{"compound": "NaCu2", "space_group": "Fd-3m", "system": "V_Na (q = 0), simulation box of 48 atoms", "method": "DFT (LDA)", "density of states within about 0.4 eV of the Fermi energy [states/eV per atom]": 0.261}
{"compound": "ordered Ge0.5SiSn0.5C", "space_group": "P3m1", "system": "Ga_Ge, sublattice concentration 1/4", "method": "TPSS", "density of states within about 0.4 eV of the Fermi energy [states/eV per atom]": 0.126}
{"compound": "HfPtSe2Te2", "system": "V_Pt (q = 0) in a sheet, simulation box of 36 atoms", "method": "DFT (PBEsol)", "remark": "doubtful", "density of states within about 0.4 eV of the Fermi energy [states/eV per atom]": 0.268}
{"compound": "Ni2CuSn", "space_group": "Amm2", "system": "Ge_Sn (site 1 of 2), sublattice concentration 1/8", "method": "DFT (r2SCAN)", "density of states within about 0.4 eV of the Fermi energy [states/eV per atom]": 0.581}
{"compound": "Ti3AlC2", "space_group": "P6_3/mmc", "system": "Nb_Ti (3-fold site), with 16.7% niobium", "method": "LAK", "density of states within about 0.4 eV of the Fermi energy [states/eV per atom]": 0.317}
{"compound": "LiTa2S4", "system": "V_S (q = 0) (6-fold site) in a sheet, simulation box of 28 atoms", "method": "DFT (PBEsol)", "density of states within about 0.4 eV of the Fermi energy [states/eV per atom]": 0.383}
{"compound": "Ti3Co3Si2Ge", "space_group": "P-6", "method": "SCAN", "density of states within about 0.4 eV of the Fermi energy [states/eV per atom]": 0.616, "spin polarization near the Fermi level [%]": 5.26, "largest single-site spin moment (m_max) [μ_B]": 0.553}
{"compound": "In4Al2N5P", "space_group": "Cm", "method": "DFT (PBEsol)", "density of states within about 0.4 eV of the Fermi energy [states/eV per atom]": 0.063}
{"compound": "D023 ZrAl3", "space_group": "I4/mmm", "system": "Hf substituting for Zr, 25% Hf", "method": "DFT (PBE)", "density of states within about 0.4 eV of the Fermi energy [states/eV per atom]": 0.292}
{"compound": "TaIrO4", "space_group": "Pmn2_1", "system": "Sb_Ta, with 25% antimony", "method": "DFT (PBEsol)", "density of states within about 0.4 eV of the Fermi energy [states/eV per atom]": 0.282}
{"compound": "TiNiSi2", "space_group": "Pmn21", "system": "Hf substituting for Ti, 25% Hf", "method": "DFT (PBE)", "density of states within about 0.4 eV of the Fermi energy [states/eV per atom]": 0.390}
{"compound": "SrPtAs", "space_group": "P6_3/mmc", "system": "Pb_As, sublattice concentration 1/8", "method": "AM05", "remark": "doubtful", "density of states within about 0.4 eV of the Fermi energy [states/eV per atom]": 0.589}
{"compound": "PdPb2", "space_group": "I4/mcm", "method": "DFT (PBE)", "density of states within about 0.4 eV of the Fermi energy [states/eV per atom]": 0.456}
{"compound": "CaCd3Ge", "space_group": "P4/nmm", "method": "rSCAN", "density of states within about 0.4 eV of the Fermi energy [states/eV per atom]": 0.379}
{"compound": "ScNi2", "space_group": "Fd-3m", "system": "Cu substituting for Ni, 25% Cu", "method": "revTPSS", "density of states within about 0.4 eV of the Fermi energy [states/eV per atom]": 0.644}
{"compound": "Hf2ReIr", "space_group": "Fm-3m", "system": "O_i (q = 0), simulation box of 32 atoms", "method": "DFT (PBEsol)", "density of states within about 0.4 eV of the Fermi energy [states/eV per atom]": 0.253}